{"formula": "α-quartz SiO2(10-10) with 7.6 vicinal silanols per nm², after adsorbing 0.8 HCl per nm²", "case": "reaction HCl(g) → HCl(surface, split or whole), 1.31 nm² cell", "xc": "RPA@PBEsol//r2SCAN+rVV10", "remark": "not checked against measurements", "cumulative average reaction energy up to this coverage, starting from zero [eV]": -0.21}
{"formula": "hydroxylated α-Al2O3(0001), with 15.3 bridging OH per nm²", "case": "surface O atom (bonded to 2 Al, and to Al of the adsorbate; accepting an H bond from O; level with the adsorbate-free surface's top heavy atom) beside the adsorbed product of the step O-H* + AlMe3 → O-AlMe2* + CH4, coverage 0.73 per nm²", "xc": "PBEsol ΔSCF on r2SCAN+rVV10 geometries", "remark": "its lab check passed, but had no case like this; the product may have lower forms", "O 1s binding energy shift relative to the substrate peak [eV]": -0.11}
{"formula": "4H-SiC", "case": "iron-on-silicon substitution, on the hexagonal site of Si, net spin 4 μB at charge 0 and 5 μB at charge -1", "xc": "DFT-HSE06", "acceptor ionization energy (-/0) [eV]": 0.89, "(-/0) acceptor level below the conduction band [eV]": 2.26}
{"formula": "As2Se3 with an amorphous structure", "case": "reaction As-As + H2 → As-H + H-As of one molecule with one As-As bond, at one 2.54 Å bond picked for a low transition state, with the attacked As bonded to 2 Se and 1 As, and the leaving As to 2 Se and 1 As at angles of 84° and 99° to the bond, with the molecule beside it, before it reacts", "xc": "r2SCAN+rVV10", "remark": "a learned potential made the glass", "net atomic charge on the attacked As (Bader) [e]": 0.36, "q_Bader(leaving As) [e]": 0.33, "net atomic charge of the molecule's attacking H from Bader analysis [e]": -0.03, "Bader charge of the transferred hydrogen [e]": 0.00}
{"formula": "amorphous 4:2:3 indium-gallium-zinc oxide", "case": "O atom (of those within 4 Å) whose 1s level changes most at an O vacancy (charge 0)", "xc": "r2SCAN with a full core hole", "remark": "such values missed their lab check; a learned potential made the glass; some sites may ionize in a larger cell; some sites include a lasting rearrangement of the glass", "edge-onset shift of the O K-edge X-ray absorption, same atom with versus without the defect, mean over 3 sites bonded to 2 In, 1 Ga and 1 Zn [eV]": -0.15, "mean change in the oxygen K-edge X-ray absorption onset energy of the same atom on introducing the defect (4 sites coordinated to 3 In and 1 Zn) [eV]": -0.32, "edge-onset shift of the O K-edge X-ray absorption, same atom with versus without the defect, mean over 4 sites bonded to 1 In, 1 Ga and 1 Zn [eV]": -0.31, "mean O K-edge XAS centroid shift over 23 sites, relative to the same atom in the defect-free structure [eV]": -0.01, "change in centroid energy of an atom's O K-edge absorption on introducing the defect, lowest of 23 sites [eV]": -0.33, "O K-edge absorption centroid shift relative to the same atom without the defect, maximum over 23 sites [eV]": 0.42}
{"formula": "bare β-Si3N4 (0001) surface", "case": "surface Si atom (bonded to 3 N, and to N of the adsorbate; 0.2 Å below the adsorbate-free surface's top heavy atom; Si-N 1.73 to 1.76 Å, Si-adsorbate N 1.81 Å) beside intact adsorbed SiH2(NEt2)2, coverage 0.67 per nm²", "xc": "HSE06 ΔSCF on r2SCAN+rVV10 geometries", "remark": "its lab check passed, but had no case like this; the surface is metastable, as it has a lower form; partly dissociated, with a bond stretched by over 18%; at best metastable, as a reacted form is lower", "binding energy Eb of the silicon 2p3/2 level with respect to the vacuum level of the surface without adsorbates (calibrated to one measured line) [eV]": 107.69, "Si 2p3/2 binding energy shift relative to the substrate peak [eV]": 0.88}
{"formula": "gas-phase ligand exchange Cu(dmap)2 + AlCl3 → Cu(dmap)Cl + Al(dmap)Cl2", "case": "dmap: 1-dimethylamino-2-propoxide", "xc": "transition-state theory with Eckart tunneling on r2SCAN-D4//ωB97X-D3(BJ)", "remark": "not checked against measurements; in ωB97M-V at 300 °C it's limited by collisions, so only an upper bound; overstated, as the saddle lies below the reactants; the pair may be trapped as a complex", "log10 of the bimolecular rate constant in cm³/(molecule·s) at 100 °C (high-pressure limit)": -9.6, "log10 of the bimolecular rate constant in cm³/(molecule·s) at 200 °C (high-pressure limit)": -9.6, "log10 of the bimolecular rate constant in cm³/(molecule·s) at 300 °C (high-pressure limit)": -9.5, "log10 of the bimolecular rate constant in cm³/(molecule·s) at 400 °C (high-pressure limit)": -9.5}
{"formula": "Si", "case": "substitutional nitrogen dopant complexed with a substitutional sulfur dopant, in its lowest form at each charge", "xc": "DFT-HSE06", "remark": "a charge isn't stable at this strain", "formation energy shift for q = 0 under -2% in-plane biaxial strain on (001), energetically preferred orientation [meV]": -432, "formation energy shift for q = 0 under +2% in-plane biaxial strain on (001), energetically preferred orientation [meV]": 247}
{"formula": "second transition state in the aqueous cleavage of the Si-O bond of Si(NH2)3-OSiH3 (a cluster model of silicon oxynitride) by H2F3⁻", "case": "3 further explicit waters, etchant at 1 mol/L, associative path; at this point: 2 H transfers", "xc": "ωB97M-V/SMD//B3LYP-D4", "Si-O Wiberg bond order (bond to the leaving group)": 0.65, "IAO charge on the central Si atom [e]": 1.81, "IAO atomic charge on the departing O atom [e]": -1.01}
{"formula": "interstitial hydrogen close to the interface of o-HfO2(100) with amorphous Al2O3", "case": "3.5 Å into the amorphous Al2O3 from interface 1, bonded to 1 O at charge +1, bonded to 2 Al at charge -1", "xc": "DFT-HSE06", "remark": "one site in one model; its depth differs with its charge; this method missed its lab check", "ε(+1/-1) − E_VBM (orthorhombic HfO2) [eV]": 4.12, "(+1/-1) transition level below the conduction band minimum of orthorhombic HfO2 [eV]": 1.91, "(+1/-1) charge transition level above the VBM of amorphous Al2O3 [eV]": 3.68, "(+1/-1) charge transition level below the CBM of amorphous Al2O3 [eV]": 1.76}
{"formula": "TaN", "sg": "P-6m2", "case": "freestanding 0.72-nm-thick (0001)-oriented thin film, 5 atomic layers, both faces Ta-terminated, with 6.7 F atoms/nm² adsorbed in an ordered layer on the top face, 300 K, current along [1-100]", "xc": "PBEsol on rescaled r2SCAN geometries", "remark": "not checked against measurements; functionals differ widely on its moments", "width-normalised Sharvin conductance GSh/W [G₀/nm]": 4.62, "Sharvin conductance per unit cross section GSh/A [×10¹⁵ S/m²]": 0.498, "Sharvin conductance per unit area relative to the bulk value": 10.7, "σ/σ_bulk (same constant τ)": 9.75, "ballistic conductance ratio G/G_clean (same crystallographic direction)": 0.565}
{"formula": "BN", "sg": "F-43m", "case": "Sr on B's site", "xc": "r2SCAN with HSE06 band edges + a polaron self-interaction correction", "remark": "not converged with the cell's size; this method missed its lab check on levels", "E_ZPL (electron capture, initial charge 0) [eV]": 3.49, "lattice relaxation energy for electron capture by the 0 charge state [eV]": 0.67, "average phonon energy for electron capture in charge state 0 [meV]": 108, "lower bound on the HR factor for electron capture at charge 0": 6.2, "classical energy barrier to non-radiative electron capture by the defect in charge state 0 [eV]": 2.97, "emission FWHM at room temperature for electron capture in charge state 0 [eV]": 0.64}
{"formula": "near-interface regular Zr–O bond, a-ZrO2 on a-Al2O3", "case": "1.3 Å into the amorphous ZrO2 from interface 1, total charge 0, reaction: Zr-O + H2 → Zr-H + H-O", "xc": "HSE06 + transition-state theory with a kT/h prefactor", "remark": "one path at one site in one model; an end point may not be fully relaxed; more than one step, with one saddle converged; not checked against measurements", "log10(kf/s⁻¹) with zero-point energy correction at 125 °C": 9.2, "log10(kf/s⁻¹) with zero-point energy correction at 400 °C": 10.9}
{"formula": "AlN", "case": "calcium-on-aluminum substitution complexed with a hafnium-on-aluminum substitution, charge -1, spin 1/2, about C1 symmetry, nucleus: Al with 4 N at 1.89 to 1.92 Å, 2.99 Å from the atom with the most spin", "xc": "DD-PBE0 on HSE06 geometries", "remark": "the isotropic part lacks core polarization", "²⁷Al isotropic hyperfine coupling constant [MHz]": 14.7, "b(²⁷Al) = (A∥ − A_iso)/2 [MHz]": 7.18}
{"formula": "pristine Ru(0001)", "case": "ordered monolayer of the phosphonic acid C6H6F9O3P (R-PO(OH)2 → RPO3H* + ½ H2, R = 1H,1H,2H,2H-perfluorohexyl), 2.65 molecules per nm², 1 per cell", "xc": "rev-vdW-DF2", "remark": "this kind of calculation missed its lab check", "z_max(molecules) − z_max(uncoated surface), excluding H atoms [Å]": 8.9}
{"formula": "amorphous Ga-Zn mixed oxide with a molar Ga-to-Zn ratio of 1:1", "case": "O atom (bonded to 2 Ga and 1 Zn; to 2 Ga and 2 Zn without the defect; 3.00 Å from the defect) at interstitial H (charge +1; as a hydroxyl; nearest metals Ga at 2.4 Å, Zn at 2.6 Å, Zn at 2.9 Å, Ga at 3.2 Å and Zn at 3.2 Å)", "xc": "LAK on r2SCAN geometries", "remark": "such values missed their lab check; a learned potential made the glass; includes a lasting rearrangement of the glass", "¹⁷O NMR quadrupolar coupling parameter C_Q [MHz]": 4.85}
{"formula": "HI/Al-terminated RuAl(100) with an I precoverage of 5.6 nm⁻²", "case": "1.07 nm² cell", "xc": "rev-vdW-DF2", "remark": "an adsorbed state may be short-lived", "q_ads (Bader) [e]": -0.08, "ΔWF on adsorption [eV]": -0.05, "highest unscaled harmonic adsorbate frequency ω_max [1/cm]": 1859}
{"formula": "TiRu", "sg": "Pm-3m", "case": "(1 1 1) slab, 15.9 Å slab, relaxed in the 1×1 cell, cut between atomic planes 0.89 Å apart, with Ti outermost on one side and Ru on the other, on the side cut with Ti outermost, for the Ru atom 2.49 Å below the outermost atom", "xc": "DFT-r2SCAN", "remark": "r2SCAN probably overstates the clean faces' magnetism", "z − z_bulk (z along the outward surface normal) [Å]": 0.01, "in-plane displacement from the bulk position [Å]": 0.00, "q_Bader [e]": -1.36, "minimum Ru-Ti distance [Å]": 2.495, "site-resolved magnetic moment [μB]": 0.00}
{"formula": "amorphous Ga-Zn mixed oxide with a molar Ga-to-Zn ratio of 5:1", "case": "O atom (bonded to 3 Ga and 1 Zn at 1.91 to 2.39 Å), defect-free, quenched sample 7", "xc": "HSE06 on r2SCAN geometries", "remark": "such values missed their lab check; a learned potential made the glass", "¹⁷O NMR quadrupolar coupling parameter C_Q [MHz]": 2.95}
{"formula": "β-Ga2O3 (C2/m) with Re on 4.17% of the Ga sites (1.6×10²¹ cm⁻³)", "case": "periodic array of neutral dopants, site beside 6 O, at the undoped r2SCAN lattice, site symmetry m, no spin-orbit coupling", "xc": "DFT-r2SCAN", "remark": "not checked against measurements; dopant states pin the Fermi level, so the carrier count is an estimate", "atom-projected weight of Re at the conduction band edge EC [%]": 3.4, "CBM exchange splitting ΔEex (minority − majority) [eV]": 0.000}
{"formula": "gas-phase reaction of the iridium amidinate complex Ir(Me-amd)(CO)2 with atomic hydrogen to form Ir(CH3NC(CH3)NCH2)(CO)2 and H2", "case": "Me-amd: N,N'-dimethylacetamidinate", "xc": "r2SCAN-D4//ωB97X-D3(BJ)", "remark": "the same calculation in ωB97M-V missed its lab check on activation energies", "enthalpy of the doublet transition state relative to the separated reactants at 298 K [kJ/mol]": -18.8}
{"formula": "cubic Y2O3", "case": "zirconium-on-yttrium substitution complexed with the oxygen self-interstitial, charge -1, on the Y site with 6 O at 2.25 to 2.33 Å", "xc": "DFT-r2SCAN", "average net Bader charge of 3 oxygen atoms at a distance of 3.5 Å from the defect centre [e]": -1.45, "average net Bader charge of 2 yttrium atoms at a distance of 3.7 Å from the defect centre [e]": 2.19, "net atomic charge from Bader analysis for one O atom 5.0 Å from the center of the defect [e]": -1.47, "net atomic charge from Bader analysis for one O atom 5.3 Å from the center of the defect [e]": -1.47, "net atomic charge from Bader analysis for one Y atom 5.4 Å from the center of the defect [e]": 2.20}
{"formula": "Be-doped layered hexagonal ZnO (25% of cation sites, layers held flat)", "case": "clamped to the wurtzite phase's (0001) plane at +2% biaxial strain, one quasi-random Zn36Be12O48 cell", "xc": "HSE06 on r2SCAN+rVV10 geometries", "remark": "not checked against measurements", "energy above the wurtzite film [meV per formula unit]": 186.6}
{"formula": "hydroxylated m-HfO2(001) with 7.6 bridging OH per nm²", "case": "reaction O-H* + SiH(NMe2)3 → O-SiH(NMe2)2* + HNMe2 (first ligand exchange), 1.06 nm² cell", "xc": "rev-vdW-DF2//r2SCAN+rVV10", "remark": "r2SCAN+rVV10 missed its lab check on barriers; the path ends above the lowest product, and the step's own rise may be far lower", "overall ΔE‡ including the desorption step (greatest rise from any state to any that follows it) [eV]": 1.31}